Simulation summary

We ran r2SCAN on an O atom (bonded to 1 In, 2 Ga and 1 Zn; to 2 Ga and 1 Zn without the defect; 2.51 Å from the defect) at interstitial H (charge -1; as H on metal; nearest metals Ga at 1.6 Å, Zn at 2.4 Å, Zn at 2.4 Å, Zn at 2.8 Å and In at 3.0 Å) in underdense amorphous InGaZnO$_{4}$ of density 5.24 g/cm³ (remark: not checked against measurements; a learned potential made the glass; usually not the lowest form at this charge; without the cell's charged background, about 0.2 eV higher per unit of positive charge; with the core hole its sign may differ) and found that its initial-state contribution to the O 1s binding energy shift from the average over O atoms in the defect-free film is -0.27 eV and its O 1s binding energy shift without final-state effects, relative to the same atom in the absence of the defect is -0.32 eV.